DFT results

| crystal | symmetry | method | result |
|---|---|---|---|
| orthorhombic Na6CrO8 | Pmn2_1 | DFT (r2SCAN) | computed direct gap E_g^dir 0.65 eV |
| rhombohedral Ni3Zn2O8 | R-3m | r2SCAN+U | average volume per atom 9.9 Å3/atom |
| orthorhombic ZnBaSe2 | Pnma | DFT (r2SCAN) | computed direct gap E_g^dir 1.94 eV |
| CuGa | P-6m2 | DFT-PBEsol | magnetic moment per atom 0.00 Bohr magnetons per atom |